Calculated properties

r2SCAN-D4//ωB97X-D3(BJ) gives the gas-phase ligand exchange via proton transfer RhCl(CO)2 + (CH3)2NNH2 → Rh(CH3N(CH3)NH)(CO)2 + HCl (remark: the same calculation in ωB97M-V missed its lab check on activation energies; the saddle lies below the separated products) an enthalpy of activation at 298 K (singlet pathway, from separated reactants) of -60.3 kJ mol⁻¹.
DFT (r2SCAN) predicts that a free-standing 0.44 nm diameter [100] nanowire of IrSi (space group Pnma) (6 atoms per repeat, as Ir3Si3, 300 K, current along the wire) (remark: not checked against measurements; partly reconstructed from the ideal cut; magnetic here, unlike the bulk, perhaps spuriously) has a ballistic-limit conductance (chemical potential shift Δμ = -0.2 eV) of 0.618 G₀, a ballistic-limit conductance (chemical potential shift Δμ = -0.1 eV) of 0.0327 G₀, a ballistic-limit conductance (chemical potential shift Δμ = +0.1 eV) of 0.0365 G₀ and a ballistic-limit conductance (chemical potential shift Δμ = +0.2 eV) of 0.404 G₀.
HSEsol gives a Pt substitutional on Si in low quartz (SiO2) (minimum-energy configuration at every charge state) (remark: a doubtful state; not checked against measurements) a (0/-1) thermodynamic transition level above the valence band edge of 3.32 eV.
rev-vdW-DF2 gives the reaction CH3C(O)CHCC* → CH2C(O)CHCC* + H* on Si-terminated CoSi2(111) (remark: not checked against measurements; the surface itself rearranges) an energy change of the surface reaction, each species adsorbed on its own of 0.55 eV.
LAK + Boltzmann transport with a constant relaxation time gives Hf5NiSn3 (space group P6_3/mcm) (r2SCAN-optimized geometry) (remark: the same calculation in r2SCAN missed its lab check on Hall coefficients for a constant mean free path; a component's sign depends on the scattering that is assumed; so anisotropic that a polycrystal's value can lie far from the mean) an ordinary Hall coefficient R_0 at 295 K in a weak field parallel to a (negative for electron-like carriers) of -1.90 ×10⁻¹⁰ m³/C, a weak-field ordinary Hall constant at 295 K for a c-axis field (positive if hole-like) of -4.67 ×10⁻¹⁰ m³/C and a 295 K ordinary Hall coeff. (low field, avg. over directions, − for electrons, + for holes) of -2.83 ×10⁻¹⁰ m³/C.
r2SCAN with HSE06 band edges gives Mo in an interstitial position in GaAl7N8 (space group Cm) (ordered alloy) (remark: a lower state may be missing; less sure for a partly filled d or f shell; the host's gap may be too narrow) a (+1/0) thermodynamic transition level above the valence band edge of 3.70 eV and a (+1/0) thermodynamic transition level below the conduction band edge of 1.53 eV.
PBEsol ΔSCF on r2SCAN geometries gives a vacancy of O in cubic Sc2O3 (space group Ia-3) (charge 0, atom: Sc with 5 O at 2.07 to 2.15 Å, 2.2 Å from the defect) (remark: such values missed their lab check, which had only other elements) a Sc 2p binding energy shift with respect to the corresponding site in the pristine bulk of -1.15 eV and a Sc 2p XPS chemical shift vs. the mean of all scandium sites in the defect-free crystal of -1.17 eV.
optB88-vdW//r2SCAN+rVV10 predicts that the reaction O-[C3H9Si]* + MoO2Cl2 → O-MoOCl2(O[C3H9Si])* at a full inhibitor layer of (dimethylamino)trimethylsilane (bound by SiMe3(NMe2) + H* → SiC3H9* + C2H7N; 2.5 per nm²) on amorphous HfO2 surface bearing 6.7 OH groups per nm² (1.19 nm² supercell) (remark: not checked against measurements; one patch of a glass that a learned potential made) has a reaction energy with the products still adsorbed, referenced to the separated reactants of -1.02 eV.
HSE06 on r2SCAN geometries predicts that an O atom (bonded to 1 In, 1 Ga and 2 Zn at 1.88 to 2.18 Å) in a-InGaZnO4 (cooling rate 270 K/ps) (non-defective cell, melt-quench realization 3) (remark: such values missed their lab check; a learned potential made the glass) has a nuclear quadrupole coupling constant C_Q of ¹⁷O of 2.44 MHz.
DFT (r2SCAN) gives an O atom (bonded to 4 In; 2.83 Å from the defect) at an O vacancy (charge 0; the missing O was bonded to 3 In; nearest metals In at 1.7 Å, In at 2.0 Å, In at 2.6 Å, Zn at 3.3 Å and In at 3.6 Å) in amorphous In-Ga-Zn-O (In:Ga:Zn = 3:1:1) (remark: such values missed their lab check; a learned potential made the glass) a nuclear quadrupole coupling constant C_Q of ¹⁷O of 3.58 MHz and an electric field gradient asymmetry parameter of 0.17.
PBEsol on HSE06 geometries predicts that a Si-on-Hf antisite defect in hafnon (HfSiO4) (q = +1, S = 1/2, approximately C1 symmetry) (remark: a lower, rearranged state exists) has a total hafnium spin population of -0.01 electrons, a total oxygen spin population of 1.02 electrons and a total silicon spin population of -0.01 electrons.
optB88-vdW//rev-vdW-DF2 predicts that the elementary step CH2CHCHC* + * → CHCHCHC* + H* on Rh(211) (remark: not checked against measurements) has an energy change of the surface reaction, each species adsorbed on its own of 0.06 eV.